{"formula": "tetragonal BaRuIn2Ga", "sg": "P4/mmm, tetragonal", "xc": "r2SCAN", "ε2^inter(3 eV)": 14, "ε2^inter(5 eV)": 5.2}
{"formula": "Cu(OH)F", "sg": "P21/c", "xc": "r2SCAN+U+rVV10", "net magnetization [μB per atom]": 0.00}
{"formula": "tetragonal Ba7Bi2SbO2", "sg": "I4/mmm, tetragonal", "xc": "r2SCAN+rVV10", "Bader partial charge averaged over Ba sites [e]": 1.24, "Bader partial charge averaged over Bi sites [e]": -1.87, "Bader partial charge averaged over Sb sites [e]": -1.98, "Bader partial charge averaged over O sites [e]": -1.49}
{"formula": "tetragonal WPt4Cu3", "sg": "I4/mmm, tetragonal", "xc": "r2SCAN", "elastic constant C11 [GPa]": 312, "elastic constant C12 [GPa]": 195, "elastic constant C13 [GPa]": 188, "elastic constant C33 [GPa]": 293, "elastic constant C44 [GPa]": 108, "elastic constant C66 [GPa]": 132}
{"formula": "monoclinic HfAu8Zn2", "sg": "C2/m, monoclinic", "xc": "r2SCAN", "optical reflectivity R at 450 nm [%]": 59, "optical reflectivity R at 550 nm [%]": 64, "optical reflectivity R at 633 nm [%]": 67, "optical reflectivity R at 650 nm [%]": 67}
{"formula": "o-SiP", "xc": "r2SCAN+rVV10", "3p orbital population per Si atom (occupied states)": 2.5, "3p orbital population per P atom (occupied states)": 3.6, "DOS-weighted average of E − E_VBM over occupied P 3p states [eV]": -3.34}
{"formula": "LaGa2Ge2", "sg": "I4/mmm", "xc": "r2SCAN", "Drude plasma frequency [eV]": 6.32, "rms band velocity at the Fermi level [×10⁵ m/s]": 9.29, "product of resistivity and mean free path [×10⁻¹⁶ Ω m²]": 12.6, "plasma frequency along the direction where it is lowest [eV]": 2.68, "plasma frequency along the direction where it is highest [eV]": 7.50, "electrical resistivity times electron mean free path (ρ·λ) for transport along the best axis [×10⁻¹⁶ Ω m²]": 9.37}
{"formula": "Ti6FeSi2", "sg": "P-62m", "xc": "r2SCAN", "DOS at EF [per eV per atom]": 0.79}
{"formula": "cubic Zr6Rh16Si7", "sg": "Fm-3m, cubic", "xc": "r2SCAN", "bare intraband plasma frequency ħω_p [eV]": 2.39, "lowest plasmon energy [eV]": 20.90, "fraction of incident sunlight absorbed by an opaque specimen [%]": 39, "visible transmittance T_vis at a film thickness of 10 nm [%]": 16, "average interband ε₂ between 800 and 2500 nm": 50}
{"formula": "rhombohedral Ba2LaRh", "sg": "R3m, rhombohedral", "xc": "r2SCAN", "L* value": 72, "CIELAB a*": 3, "b* (CIELAB color)": 0.00, "CIELAB chroma": 3}
{"formula": "monoclinic Na3Sr2TaO6", "sg": "C2/m, monoclinic", "xc": "r2SCAN", "splitting of the top two valence bands [eV]": 0.03}
{"formula": "monoclinic InSn4Bi", "sg": "C2/m, monoclinic", "xc": "r2SCAN", "density of states at the Fermi energy including spin-orbit interaction [per eV per atom]": 0.49}
{"formula": "LaRhF6", "sg": "R-3", "xc": "r2SCAN shifted to the HSE06 gap", "RI at 589 nm (polarization ⊥ c)": 1.60, "refractive index for 589 nm light polarised parallel to the c-axis": 1.63}
{"formula": "rhombohedral Y5BiSb4", "sg": "R-3m, rhombohedral", "xc": "r2SCAN+rVV10", "Bader partial charge averaged over Y sites [e]": 1.73, "Bader partial charge averaged over Bi sites [e]": -1.66, "Bader partial charge averaged over Sb sites [e]": -1.75}
{"formula": "Mn6Ni16Si7", "sg": "Fm-3m", "xc": "r2SCAN", "real part of the dielectric constant at a wavelength of 633 nm": -1.9, "ε2 at 633 nm": 23}
{"formula": "SnGe2Te2Se", "sg": "Cmc21", "xc": "r2SCAN+rVV10", "computed E_gap [eV]": 0.45}
{"formula": "MgTi3V5O16", "sg": "P1", "xc": "r2SCAN+U", "enthalpy of formation [eV/atom]": -2.74}
{"formula": "monoclinic Y2O2(O2)", "sg": "C2/m, monoclinic", "xc": "r2SCAN", "bulk modulus K [GPa]": 149}
{"formula": "hexagonal Y2NiP2", "sg": "P6_3/mmc, hexagonal", "xc": "r2SCAN", "bulk modulus K [GPa]": 114}
{"formula": "monoclinic Na3Cu(NO3)(P2O7)·3H2O", "sg": "P2_1/m, monoclinic", "xc": "r2SCAN shifted to the HSE06 gap", "long-wavelength refractive index": 1.53, "ε_inf": 2.33, "n(589 nm)": 1.54, "optical anisotropy Δn in the long-wavelength limit": 0.085, "589 nm birefringence": 0.091, "Abbe's number": 51}
{"formula": "CaGa2As2", "sg": "P2/m", "xc": "r2SCAN", "atomic volume [Å³/atom]": 22.8}
{"formula": "tetragonal YMgRh2", "sg": "P4/mmm, tetragonal", "xc": "r2SCAN", "mean Y Bader volume [Å³]": 13.9, "mean Mg Bader volume [Å³]": 5.5, "mean Rh Bader volume [Å³]": 24.9}
{"formula": "triclinic BiHgN", "sg": "P-1, triclinic", "xc": "r2SCAN+rVV10", "density of states at the Fermi energy including spin-orbit interaction [per eV per atom]": 0.26}
{"formula": "tetragonal FeRh6Pd", "sg": "P4/mmm, tetragonal", "xc": "r2SCAN", "net magnetization [μB per atom]": 0.00}